First-principles data

[HSE06@PBE] tetragonal TlYSe₂ [I4/mcm]: computed minimum direct band gap = 1.891 eV